Calculated properties

We ran ωB97X-D3(BJ) on gaseous SnMe3Cl⁻ (doublet, anion of: chlorotrimethyltin) and found that its center-to-ligand d<sub>min</sub>(Sn–C) is 2.170 Å, its longest centre–ligand distance r<sub>max</sub>(Sn–C) is 2.248 Å, its internuclear separation R(Sn–Cl) is 2.714 Å, its smallest C–Sn–C bond angle is 98 degrees, its largest carbon–tin–carbon bond angle is 103 degrees and its min ∠C-Sn-Cl is 92 degrees.

We ran ωB97X-D3(BJ) on gaseous SnMe2(iPr)⁻ (singlet, anion of: isopropyldimethyltin) and found that its center-to-ligand d<sub>min</sub>(Sn–C) is 2.230 Å, its longest centre–ligand distance r<sub>max</sub>(Sn–C) is 2.240 Å and its carbon–tin–carbon angle is 93 degrees.

We ran ωB97X-D3(BJ) on gaseous SnMe3(SiH3)⁻ (doublet, anion of: trimethyl(silyl)tin) (remark: the ion is at best metastable) and found that its center-to-ligand d<sub>min</sub>(Sn–C) is 2.187 Å, its longest centre–ligand distance r<sub>max</sub>(Sn–C) is 2.247 Å, its internuclear separation R(Sn–Si) is 2.748 Å, its smallest C–Sn–C bond angle is 97 degrees, its largest carbon–tin–carbon bond angle is 100 degrees and its min ∠C-Sn-Si is 100 degrees.